| crystal | symmetry | functional | result |
|---|---|---|---|
| BaYPt | P4/nmm, #129 | r2SCAN | imaginary part of the interband dielectric function at 0.5 eV 23; imaginary part of the interband dielectric function at 0.75 eV 16; imaginary part of the interband dielectric function at 1 eV 24; imaginary part of the interband dielectric function at 1.25 eV 27; imaginary part of the interband dielectric function at 1.5 eV 20; imaginary part of the interband dielectric function at 2 eV 9.4 |
| ScNi3P2 | C2/m, #12 | r2SCAN | volume 12.5 Å³/atom |
| Sr2PbO4 | Pbam, #55 | r2SCAN | average electron effective mass 0.41 m₀ |
| Mg2SnI6 | C2/m, #12 | r2SCAN | E_g (r2SCAN, no SOC) 2.72 eV |
| monoclinic Sr2FeWO6 | - | HSE06 | theoretical electronic band gap 2.00 eV |
| MnRh8Pt2 | C2/m, #12 | r2SCAN | average Bader charge of Mn 0.91 e; average Bader charge of Rh -0.05 e; average Bader charge of Pt -0.27 e |
| V13Mo3 | Amm2, #38 | r2SCAN | L* value 80; a* (CIELAB colour) -1; CIE b* 4; chroma (C*_ab) 4 |
| AmCu2 | P6/mmm, #191 | r2SCAN | Am 6d partial density of states at the Fermi level per eV per Am atom 0.75; Am 5f partial density of states at the Fermi level per eV per Am atom 0.53; Cu 3d partial density of states at the Fermi level per eV per Cu atom 0.076 |
| Pd7BiP2 | I4/mmm, #139 | r2SCAN | bare conduction-electron plasma energy E_p 4.26 eV; lowest of the three principal unscreened plasma energies 1.63 eV; lowest volume plasmon energy E_p 16.83 eV; localized surface plasmon resonance quality factor −ε_1/ε_2 at 633 nm 0.23; solar absorptance of an opaque sample 40 %; visible transmittance T_vis at a film thickness of 10 nm 30 % |
| Cs5PmO4 | Pmmn, #59 | r2SCAN+rVV10 | volume 28.8 Å³/atom |
| Nb7B4C4 | Immm, #71 | r2SCAN | resistivity–mean free path product along the worst axis 61.7 ×10⁻¹⁶ Ω m² |
| Ba2MgIrO6 | Fm-3m | r2SCAN | magnitude of e²qQ/h at the Mg site 0.654 MHz; highest nuclear quadrupole resonance frequency of magnesium 0.196 MHz; O-site V_zz 8.40 ×10²¹ V/m²; η of the EFG at O 0.00; magnitude of e²qQ/h at the O site 5.20 MHz; highest nuclear quadrupole resonance frequency of oxygen 1.56 MHz |